Computed values

HAsTeO5 [P21/c]
functional: HSE06+D3
formation enthalpy: -1.10 eV/atom

Ga2Fe15Y2 [R-3m]
functional: r2SCAN
volumetric mass density: 7.20 g/cc
E_hull (compound itself excluded from the hull): 140 meV atom⁻¹
E_coh: 4.44 eV/atom
density of states at the Fermi level: 0.59 per eV per atom

YLu5N4 [R-3m]
functional: r2SCAN
volume: 16.7 Å³/atom

CdI2-type SiS2
functional: HSE06+D3
theoretical band gap: 2.23 eV